Simulation summary

HfPt3Se5Te3 (P3m1), Sb_Se defect (site 4 of 5), 1 in 15; r²SCAN+D3(BJ); cell length a 3.839 Å; unit-cell parameter c 22.17 Å; average distance from the dopant site to its 3 nearest neighbors 2.630 Å; relative change in volume per atom 0.214 %
LiNi14Au5 (I4/m); DFT-PBEsol; DOS near EF (about ±0.4 eV) 1.412 states/eV per atom; degree of spin polarisation around EF -53.32 %; highest spin moment of any atom 0.519 Bohr magnetons
MgZnSi2O6 (110) surface (C2/c), 12.9 Å film; r²SCAN-L (remark: doubtful: it includes the strain energy of another functional's geometry); surface energy per unit area 1.03 J/m²
AuAsTe (C2/m); DFT-HSE06; DOS near EF (about ±0.2 eV) 0.190 states/eV per atom